Calculated properties

Task: estimate the HSE06 with r2SCAN's spin-orbit shift result for a LaOI/HgI₂ heterobilayer.
Answer: calculated band gap Eg of the bottom layer 2.56 eV and calculated band gap Eg of the top layer 4.50 eV

Q: What does r2SCAN+rVV10 give for RuAl(110) on HfO2(110) (polar orthorhombic hafnia structure)?
A: The metal–substrate distance is 2.10 Å.

Task: estimate the r2SCAN+rVV10 result for cubic Co₂FeSi(110) on cubic Co₂MnSi(110).
Answer: shortest interatomic distance across the interface 2.45 Å and contact potential difference Φ(film) − Φ(substrate) 0.169 eV

Q: What does r2SCAN+rVV10 with HSE06 band edges give for a monoclinic La₂Si₂O₇(001)/orthorhombic Bi₂TeO₆(110) heterostructure?
A: The valence band offset Ev(film) − Ev(substrate) is 0.733 eV and the conduction band offset Ec(film) − Ec(substrate) is 4.71 eV.